First-principles data

ordered Ga0.25Al0.75As in P-43m, -1.5% biaxial strain in the (001) plane by DFT (PBEsol) => volume per atom 22.6 Å³ per atom
CaAlNi4 in F-43m by LAK => volume per atom 14.0 Å³ per atom